At the r²SCAN+rVV10 level, a free-standing (111) film of 5 cation layers cut from cubic (Fm-3m) HfO2 (at +1.5% biaxial strain, bare, held to its symmetry) (remark: not checked against measurements; keeps its phase only while its symmetry is held) shows a surface stress along the cell's 7.23 Å edge (positive if tensile) of 6.03 N/m, a surface stress perpendicular to the cell's 7.23 Å edge (positive if tensile) of 6.02 N/m and a magnitude of the shear surface stress along the cell's 7.23 Å edge of 0.01 N/m.
According to HSE06-D3(BJ)//r²SCAN+rVV10, the reaction Mo(CO)3(cht·H)* + H2 → Mo(CO)2(cht·H)(H2)* + CO on amorphous SiO2 with 4.1 OH per nm², carrying the product of O-H* + Mo(cht)(CO)3 → O-Mo(CO)3(cht·H)* (1.45 nm² cell) (remark: not checked against measurements; from a constrained structure, not a true saddle; one patch of a glass that a learned potential made; the slab has a lower form) has an activation barrier (from the adsorbed state) of 1.08 eV and a transition-state energy (relative to the separated reactants) of 0.92 eV.
At the HSE06 (partly with r²SCAN force constants) + T-matrix and Boltzmann transport level, H on the As site (HAs) in zinc blende GaAs [#216] (1×10²⁰ cm⁻³ neutral defects, hydrogen relaxed off-site into a vacancy–interstitial-like configuration) (remark: the same calculation in r2SCAN missed its lab check; from a small supercell, whose images affect the defect strongly; rough, as an atom is too loosely held to be harmonic) shows a mean phonon-defect scattering rate from the mass change alone (0.5 THz) of 0.011 ns⁻¹, a mean phonon-defect scattering rate from the mass change alone (1 THz) of 0.18 ns⁻¹, a mean phonon-defect scattering rate from the mass change alone (1.5 THz) of 1.0 ns⁻¹, a mean phonon-defect scattering rate from the mass change alone (2 THz) of 4.8 ns⁻¹, a mean phonon-defect scattering rate from the mass change alone (3 THz) of 29 ns⁻¹ and a mean phonon-defect scattering rate from the mass change alone (4 THz) of 12 ns⁻¹.
According to scalar-relativistic Hartree-Fock, a free pair of neutral arsenic and silver atoms (lowest potential curve found, separated-atom asymptote set to zero) (remark: not checked against measurements) has an interaction energy (1.4 Å apart) of 28.97 eV, an interaction energy (1.5 Å apart) of 18.86 eV, an interaction energy (1.6 Å apart) of 12.29 eV, an interaction energy (1.8 Å apart) of 5.049 eV, an interaction energy (2 Å apart) of 1.787 eV and an interaction energy (2.2 Å apart) of 0.346 eV.
At the LAK on r²SCAN geometries level, an H atom (of a hydroxyl; nearest O at 0.980 and 1.81 Å; its O has In at 2.12 Å (which has 6 O), In at 2.14 Å (6 O)) at interstitial H (charge +1; as a hydroxyl; nearest metals Ga at 2.5 Å, Ga at 2.5 Å, In at 2.7 Å, In at 2.7 Å and In at 3.0 Å) in a-InGaZnO4 model prepared by cooling at 3 K/ps (remark: such values missed their lab check, which had only other elements; a learned potential made the glass) shows a quadrupole coupling C_Q of ²H of 0.242 MHz and a field-gradient asymmetry η of 0.06.
At the r²SCAN+rVV10 level, the reaction Ru(EtCp)2 → C14H17Ru* + H* (by C-H scission; Ru(EtCp)2 = bis(ethylcyclopentadienyl)ruthenium) at a full inhibitor layer of 1,2-ethanedithiol (bound by ethanedithiol → C2H5S2* + ½ H2; 3.2 per nm²), less one molecule per cell, on pristine Ru(0001) (lateral cell area: 1.57 nm²) shows a Bader charge of the reacting Ru atom at the transition state of 0.08 e, a Bader charge of the reacting C atom at the transition state of -0.23 e and a Bader charge of the reacting H atom at the transition state of 0.00 e.
At the ωB97M-V//ωB97X-D3(BJ) level, the gas-phase dissociation MoO2(OEt)⁻ → MoO(OEt)⁻ + O (remark: not checked against measurements) shows a dissociation energy at 0 K of 7.06 eV.
At the r²SCAN+rVV10 level, the reaction N-BCl2* + N2H4 → N-BCl(NHNH2)* + HCl (co-reactant's ligand exchange; following N-H* + BCl3 → N-BCl2* + HCl; the grafted B is bonded to one NH of the surface) on β-Si3N4(0001) with 6.0 NH2 and 6.0 NH per nm² (1.50 nm² cell) (remark: this method missed its lab check on barriers) shows an activation barrier (from the adsorbed state) of 0.57 eV, a transition-state energy (relative to the separated reactants) of -0.59 eV, a reverse barrier (from the adsorbed products) of 0.12 eV and an overall barrier (largest rise from any state to a later one, desorption included) of 0.87 eV.
According to HSE06 on r²SCAN+rVV10 geometries, an m-ZrO2 (001) slab in vacuum (P21/c, 6 cation layers) (HF coverage of 1 per 27 Å² on each side) (remark: this method missed its lab check; sensitive to the arrangement of H; the k-mesh can miss a band edge) has an ionisation energy (from the bulk band edge, mean of both faces) of 8.55 eV.
According to r²SCAN ΔSCF on r²SCAN+rVV10 geometries, a surface Al atom (bonded to 5 O, and to O of the adsorbate; 2.0 Å below the adsorbate-free surface's top heavy atom) beside intact adsorbed BuOH on amorphous Al2O3 surface at a coverage of 7.2 OH per nm² (adsorbate coverage of 0.90 per nm²) (remark: one small patch, and a learned potential made the glass; the surface is metastable, as it has a lower form; its calibration, in a metal, may not carry over) has a core-level Al 2p3/2 binding energy (from the vacuum level of the adsorbate-free surface, calibrated to one measured line) of 79.97 eV.
At the RPBE on r²SCAN geometries level, the recoil ejection of SiCl from the surface of (111)-oriented Si slab with each top Si atom singly terminated by Cl (kick 25° from the outward normal at a random open azimuth to the group SiCl as a whole, which has 3 Si-Si bonds to the surface and whose Si lies 2.06 Å below the highest atom, 1.15 nm² cell at 0 K) (remark: the same calculation in r2SCAN missed its lab check on differences between elements' cohesive energies) shows a frozen-atom removal energy (to take neutral SiCl far away with every atom frozen) of 5.08 eV.
At the r2SCAN level, an O atom (bonded to 3 In and 1 Zn; 3.45 Å from the defect) at interstitial H (charge +1; as a hydroxyl; nearest metals Zn at 2.4 Å, In at 2.5 Å, Ga at 2.6 Å, Ga at 2.9 Å and In at 2.9 Å) in amorphous 3:1:2 indium-gallium-zinc oxide (remark: not checked against measurements; a learned potential made the glass; includes a lasting rearrangement of the glass; without the cell's charged background, about 0.2 eV higher per unit of positive charge; with the core hole its sign may differ) shows an initial-state O 1s binding-energy shift (relative to its element's mean in the defect-free film) of 0.31 eV and an initial-state O 1s binding-energy shift (relative to the same atom without the defect) of 0.20 eV.
According to r²SCAN+rVV10//rev-vdW-DF2, the elementary step CHNH* + * → CH* + NH* on Si-terminated NiSi2(111) (remark: not checked against measurements) has a reaction energy (each species adsorbed separately) of 0.81 eV.
According to r²SCAN+rVV10, the reaction Si-N + H2O → Si-OH + H-N of one molecule with one Si-N bond in hydrogenated amorphous silicon nitride (SiN:H) with 20% H (modelled as Si44N62H26) (at one 1.79 Å bond picked for a low transition state and for a low product, with the attacked Si bonded to 1 H and 3 N, and the leaving N to 1 H and 2 Si at angles of 109° and 136° to the bond) (remark: not checked against measurements; the glass is a bond-switching model; includes a lasting rearrangement of the glass) has an energy of the molecule beside the bond before it reacts (relative to the free gas and the empty glass) of -0.73 eV.
At the LDA level, orthorhombic antipolar HfO2 (space group No. 61, Pbca) containing beryllium on 6.25% of its cation sites and charge-balancing oxygen vacancies on 3.12% of its O sites (fully relaxed, single Hf30Be2O62 SQS) (remark: not checked against measurements) shows an energy relative to the polar Pca21 phase of -2.9 meV per formula unit.
At the transition-state theory on CCSD(T)//PBE0-D3(BJ) level, the gas-phase reaction Al(OEt)3 → AlH(OEt)2 + MeCHO (remark: not checked against measurements; the saddle lies below the separated products) shows a log10 of the high-pressure rate constant in s⁻¹ (200 °C) of -5.7, a log10 of the high-pressure rate constant in s⁻¹ (300 °C) of -2.3 and a log10 of the high-pressure rate constant in s⁻¹ (400 °C) of 0.1.
At the LDA level, Si-doped wurtzite AlN with Si on 6.25% of cation sites and charge-compensating vacancies on 2.08% of cation sites ((0001) film, 0% biaxial strain, one Al44Si3N48 SQS, single-domain) (remark: not checked against measurements) shows a piezoelectric constant e33 of 1.66 C/m², a piezoelectric constant e31 of -0.65 C/m², a piezoelectric constant e15 of -0.37 C/m² and a piezoelectric constant e31,f of a clamped film of -1.15 C/m².
At the r²SCAN+rVV10 level, a fully strained (unrelaxed in-plane) epitaxial Pt layer on Ta(100) shows a biaxial misfit strain (positive if stretched) (against its own fcc (100)) of 18.7 % and a biaxial misfit strain (positive if stretched) (against bcc (100) at the same volume per atom) of 5.7 %.
According to HSE06 ΔSCF, a Hf atom (bonded to 6 O at 1.88 to 2.73 Å; 2.6 Å from the defect's centre; 0.7 Å into the monoclinic HfO2 from the interface) at an O vacancy (charge +2; 2.6 Å into the monoclinic HfO2 from the interface) in a stack of HfO2 (monoclinic, (001) orientation) on SiO2 (amorphous) (remark: atoms' shifts narrowly missed their lab check; one small model of the interface; the frozen core made Hf's shifts 21% too large in test molecules) has a core-level Hf 4f binding-energy shift (relative to the same atom without the defect) of 0.67 eV.
According to r2SCAN, a gallium–nitrogen divacancy (VGa–VN) in wurtzite GaN (N↑ − N↓ equivalent to 1 μB at q = +1 and 0 μB at q = 0) (remark: this method missed its lab check) has a transition level above valence band (+1/0) of 0.75 eV and a transition level below conduction band (+1/0) of 1.61 eV.
At the ωB97X-D3(BJ) level, gaseous SiCl3⁺ (singlet, cation of: silicon trichloride) shows a Hirshfeld charge on the Si atom of 0.62 e and a Hirshfeld charge on each Cl atom of 0.13 e.
At the r²SCAN-D4//ωB97X-D3(BJ) level, gaseous MoCl5(OMe2)⁻ (triplet, anion of: pentachloro(dimethyl ether)molybdenum) (remark: the singlet is spin-contaminated, so the true gap is probably about twice this) shows an electronic energy of the singlet relative to the triplet of 0.38 eV.
At the HSE06 level, a complex of F on the O site and N on the O site (FO–NO) in β-Ga2O3 [#12] (ground-state structure at each charge state q) (remark: the pair may not be bound; not checked against measurements) shows a change in formation energy at a hydrostatic volume change of -1.5% (charge +2, Fermi level at the valence band top) of 93 meV, a change in formation energy at a hydrostatic volume change of +1.5% (charge +2, Fermi level at the valence band top) of -94 meV, a change in formation energy at -2% biaxial strain in the (001) plane (charge +2, Fermi level at the valence band top) of 462 meV, a change in formation energy at +2% biaxial strain in the (001) plane (charge +2, Fermi level at the valence band top) of -258 meV, a change in formation energy at -1% strain under uniaxial stress along [100] (charge +2, Fermi level at the valence band top) of 96 meV and a change in formation energy at +1% strain under uniaxial stress along [100] (charge +2, Fermi level at the valence band top) of -91 meV.
At the transition-state theory with Eckart tunneling on r²SCAN-D4//ωB97X-D3(BJ) level, the gas-phase reaction Mo(MeCp)(CO)(NO) + Si(OH)2(OSiH3)2 → MoH(OSi(OH)(OSiH3)2)(MeCp)(CO)(NO) (second reactant: a molecular model of a geminal silanol; surface modeled: silica) (remark: not checked against measurements; overstated, as the saddle lies below the reactants) shows a log10 of the rate constant in cm³ molecule⁻¹ s⁻¹ (100 °C, high-pressure limit) of -10.6, a log10 of the rate constant in cm³ molecule⁻¹ s⁻¹ (200 °C, high-pressure limit) of -12.0, a log10 of the rate constant in cm³ molecule⁻¹ s⁻¹ (300 °C, high-pressure limit) of -13.0 and a log10 of the rate constant in cm³ molecule⁻¹ s⁻¹ (400 °C, high-pressure limit) of -13.6.